With DFT-HSE06, we obtain for monoclinic Ga3Pd2Mg2 (C2/m, #12) a theoretical VBM–CBM gap of 0.00 eV. Calculations on a neutral aluminum antisite on the palladium site in tetragonal Al4Pd4Ca3 (I-42m, #121) (33-atom cell) with DFT-r2SCAN yield a mean outward displacement of first-shell atoms from the defect site of 0.067 Å and a largest displacement of a host atom of 0.195 Å. With r2SCAN+D3(BJ), we obtain for orthorhombic MoTaS2Se2 (Pmc21, #26) an a of 3.321 Å, a b of 5.747 Å, a c-axis length of 12.68 Å, a ρ of 6.850 g/cm3, a mean nearest-neighbor separation of 2.462 Å and an average spacing between adjacent layers of 6.338 Å. Calculations on tetragonal PdFe2Nb (P4/mmm, #123) with BEEF-vdW yield a density of states within about 0.4 eV of the Fermi energy of 0.752 states/eV per atom, a spin polarization near the Fermi level of -80.19 % and a maximum site-projected spin moment of 1.892 Bohr magnetons. With r2SCAN+SOC, we obtain for monoclinic Ga3Ta4Hf4Si (P2, #3) a density of states within about 0.4 eV of the Fermi energy of 0.439 states/eV per atom. With DFT-HSE06, we obtain for a (110) slab of tetragonal GaCuY2 (P4/mmm, #123) (12.1 Å film) a theoretical VBM–CBM gap of 0.00 eV. Calculations on a neutral missing cadmium atom (next to 3 O and 1 S) in trigonal Cd2OS (P3m1, #156) (36-atom cell) with HISS yield a maximum site-projected spin moment of 0.335 Bohr magnetons. Calculations on a neutral manganese antisite on the zinc site (6-fold site) in rhombohedral WZn2MnO6 (R3, #146) (40-atom cell, from the pure elements) with MS1 (remark: not the ground state; doubtful: it includes the strain energy of another functional's geometry) yield an E_f of -0.80 eV. With DFT-PBEsol, we obtain for chromium substituting for vanadium in a sheet of PdVTe4 (1 in 6) a density of states within about 0.4 eV of the Fermi energy of 0.608 states/eV per atom, a spin polarization near the Fermi level of 16.09 %, a M_tot per cell of 4.916 Bohr magnetons and a maximum site-projected spin moment of 2.141 Bohr magnetons. With DFT-r2SCAN, we obtain for trigonal La2Sr (P-3m1, #164) a ΔEf of 0.09 eV atom⁻¹. With DFT-r2SCAN, we obtain for tetragonal GaHg2CuS4 (I-4, #82) a theoretical highest occupied to lowest unoccupied eigenvalue gap of 0.178 eV. Calculations on Ga substituting for Ge in spinel GeCu2O4 (I41/amd) (1 in 4) with PBEsol+SOC (remark: doubtful) yield a M_tot per cell of 0.002 Bohr magnetons, a maximum site-projected spin moment of 0.459 Bohr magnetons and a maximum on-site orbital magnetic moment (absolute value) of 0.028 Bohr magnetons.